## Pb4SO3, free-standing 2D crystal
DFT (PBE) results
ionization energy: 4.1 eV

## VGeO4 (Cmmm, No. 65), (100) surface, film thickness 9.5 Å
DFT (PBEsol) results
work function: 6.4 eV

## Na2NiO2 (Immm), neutral Na-on-Ni antisite, 35-atom cell
PBEsol+U results
net spin moment of the cell: 1 μB
largest spin moment on one atom: 0.232 μB

## InAlGa2P4 (Cm)
DFT (PBE) results
mean electron mass: 0.22 m_e

## beta-ZnPd (P4/mmm, No. 123), (101) surface, film thickness 17.7 Å
PET-MAD-S 1.6 (machine-learned potential) results
surface energy: 1.2 J/m2

## ordered Cs0.25Rb1.75O (P-43m, No. 215)
DFT-LDA results
remark: doubtful: it includes the strain energy of another functional's geometry
energy of mixing from Rb2O and Cs2O in the Fm-3m structure: 3.620 meV/atom

## HfSeTe (P3m1, No. 156)
DFT (PBE) results
density of states within about 0.4 eV of the Fermi level: 0.202 states/eV per atom

## ordered Ge0.5Si0.5O2 (P-42_1m, No. 113), neutral vacant Si site (Va_{Si}), vs. pure elements, 24 atoms/cell
DFT-LDA results
remark: doubtful: it includes the strain energy of another functional's geometry
defect formation energy: 15.0 eV

## ordered In0.8Al0.2P (Cm, No. 8), neutral vacant P site (Va_{P}) (site 1 of 5), 30 atoms per supercell
r2SCAN meta-GGA results
remark: doubtful: the moment doesn't fit the electron count, so bands are partly filled on this k-mesh
net spin moment of the cell: 0.625 μB
largest spin moment on one atom: 0.058 μB

## Ga4Te2SeS (Cm), sheet, 1 layer
PET-OMat-S+D3(BJ) (machine-learned potential) results
cleavage energy: 0.3 J/m2

## SiAl2 (P-3m1, No. 164), neutral vacant Si site (Va_{Si}), 27-atom simulation cell, Al-rich chemical potentials
DFT (PBE) results
defect formation energy: 0.0 eV

## ordered Sn0.5Si0.5O2 (Pmn2_1, No. 31), (100) surface, film thickness 5.9 Å
DFT (PBEsol) results
electron affinity: 6.1 eV